{"formula": "rhombohedral MoReSe₄", "sg": "#160", "xc": "LDA", "remark": "doubtful: it includes the strain energy of another functional's geometry", "ΔEf [eV per atom]": -0.36}
{"formula": "monoclinic Sc₂In₂AlGaN₆", "sg": "#8", "xc": "PBE", "ΔEf [eV per atom]": -0.80}
{"formula": "tetragonal ordered W₀.₅Mo₀.₅Si₂", "sg": "#123", "xc": "PBEsol", "ΔEf [eV per atom]": -0.52}
{"formula": "hexagonal Ag₂InGaO₄", "sg": "#187", "xc": "PBE", "ΔEf [eV per atom]": -1.08}
{"formula": "trigonal TiTa₂C₂Si", "sg": "#164", "xc": "MACE-MPA-0 (machine-learned potential)", "ΔEf [eV per atom]": -0.59}
{"formula": "rhombohedral VSiCSn", "sg": "#160", "xc": "rev-vdW-DF2", "ΔEf [eV per atom]": 0.64}
{"formula": "CuGaSn", "sg": "I4mm", "xc": "SCAN", "remark": "doubtful: it includes the strain energy of another functional's geometry", "ΔEf [eV per atom]": 0.19}
{"formula": "orthorhombic CsRbPdBr₅F", "sg": "#44", "xc": "PBEsol", "ΔEf [eV per atom]": -1.30}
{"formula": "orthorhombic Ti₃Nb₂VN₆", "sg": "#38", "xc": "TPSS", "remark": "doubtful: it includes the strain energy of another functional's geometry", "ΔEf [eV per atom]": -1.37}
{"formula": "rhombohedral ZrVC₂", "sg": "#166", "xc": "PBE", "ΔEf [eV per atom]": -0.61}
{"formula": "Sn2Si3GeN8", "sg": "Pm", "xc": "r²SCAN", "remark": "doubtful", "ΔEf [eV per atom]": -0.46}
{"formula": "cubic CaTiFe₄", "sg": "#216", "xc": "PBEsol", "remark": "doubtful", "ΔEf [eV per atom]": 0.05}
{"formula": "Li6CdO4", "sg": "P42/nmc", "xc": "PBE", "ΔEf [eV per atom]": -1.71}
{"formula": "ScGaP2O8", "sg": "P-4", "xc": "MACE-MPA-0 (machine-learned potential)", "ΔEf [eV per atom]": -2.65}
{"formula": "tetragonal Co₂PtPd₂Si₅", "sg": "#99", "xc": "TPSS", "remark": "doubtful: it includes the strain energy of another functional's geometry", "ΔEf [eV per atom]": -0.34}
{"formula": "orthorhombic PdNiSi₂", "sg": "#31", "xc": "LDA", "ΔEf [eV per atom]": -0.56}
{"formula": "trigonal NaAgCl₂", "sg": "#156", "xc": "PBE+SOC", "ΔEf [eV per atom]": -1.13}
{"formula": "VTi2GeSi5", "sg": "I4mm", "xc": "PBE", "ΔEf [eV per atom]": -0.33}
{"formula": "trigonal TiOsSb", "sg": "#157", "xc": "AM05", "remark": "doubtful: it includes the strain energy of another functional's geometry", "ΔEf [eV per atom]": -0.18}
{"formula": "trigonal Al₄TeSeS₂", "sg": "#156", "xc": "PBE+D3(BJ)", "ΔEf [eV per atom]": -0.65}
{"formula": "rutile SnO2", "sg": "P42/mnm", "xc": "r²SCAN", "remark": "doubtful: it includes the strain energy of another functional's geometry", "ΔEf [eV per atom]": -1.94, "measured": "formation enthalpy -580.7 kJ/mol (tetragonal, 298 K)"}
{"formula": "Ga2AlP2As", "sg": "Imm2", "xc": "PBEsol+D3(BJ)", "remark": "doubtful: it includes the strain energy of another functional's geometry", "ΔEf [eV per atom]": -0.36}
{"formula": "orthorhombic YScAlN₃", "sg": "#44", "xc": "PBE", "remark": "doubtful: it includes the strain energy of another functional's geometry", "ΔEf [eV per atom]": -1.47}
{"formula": "tetragonal Sr₂AlNbO₆ (strontium aluminum niobate)", "sg": "#123", "xc": "PBE", "ΔEf [eV per atom]": -2.94}